Computed values

hexagonal WRu$_3$ (space group P$\bar{6}$m2, #187) by PBEsol+DMFT at 600 K with a fixed double counting, paramagnetic => paramagnetic DMFT band gap 0.0 eV, effective mass enhancement from dynamical mean-field theory 1.13, DMFT Sommerfeld coefficient C$_{el}$/T per formula unit 11.0 mJ/(mol K²), DMFT instantaneous local magnetic moment 1.576 Bohr magnetons, long-time local moment from DMFT 0.11 Bohr magnetons
cubic Ta$_3$Al$_2$C (space group P4$_1$32, #213) by PBEsol+DMFT at 600 K with a fixed double counting, paramagnetic => paramagnetic DMFT band gap 0.0 eV, effective mass enhancement from dynamical mean-field theory 1.10, DMFT Sommerfeld coefficient C$_{el}$/T per formula unit 3.9 mJ/(mol K²), maximum root-mean-square z component of the instantaneous local moment in DMFT 1.66 Bohr magnetons, maximum persistent local magnetic moment along one axis in the paramagnetic state (DMFT) 0.10 Bohr magnetons
CoNi (space group R-3m), u: 7.7, double counting: fixed, bands: pbesol, kelvin: 600 by PBEsol+DMFT at 600 K with U = 7.7 eV and a fixed double counting, paramagnetic => paramagnetic DMFT band gap 0.0 eV, effective mass enhancement from dynamical mean-field theory 2.36, DMFT Sommerfeld coefficient C$_{el}$/T per formula unit 36.9 mJ/(mol K²), maximum persistent local magnetic moment along one axis in the paramagnetic state (DMFT) 0.97 Bohr magnetons, maximum root-mean-square z component of the instantaneous local moment in DMFT 1.67 Bohr magnetons
Ti$_5$Al$_2$C$_3$ MAX phase by r²SCAN+DMFT at 600 K with a fixed double counting, paramagnetic => paramagnetic DMFT band gap 0.0 eV, effective mass enhancement from dynamical mean-field theory 1.11, DMFT Sommerfeld coefficient C$_{el}$/T per formula unit 7.5 mJ/(mol K²), maximum root-mean-square z component of the instantaneous local moment in DMFT 1.54 Bohr magnetons, maximum persistent local magnetic moment along one axis in the paramagnetic state (DMFT) 0.04 Bohr magnetons